DFT results

YCuW2O8 in #2 / SOGGA / formation energy -2.25 eV/atom
CaTaGe in #129 / HSE06 (remark: doubtful: it includes the strain energy of another functional's geometry) / formation energy -0.46 eV/atom
Sr4Au2N in #139 / r²SCAN / formation energy -0.69 eV/atom
In8SnPb in C2/m / r²SCAN / formation energy 0.03 eV/atom
Mg5Si in #189 / rev-vdW-DF2 / formation energy 0.13 eV/atom
Sn3NbS2Se3 in #156 / r²SCAN (remark: doubtful: it includes the strain energy of another functional's geometry) / formation energy -0.39 eV/atom
HfAuAl in #216 / PBEsol / formation energy -0.55 eV/atom
Fr2MgH4 in #139 / PBEsol / formation energy -0.23 eV/atom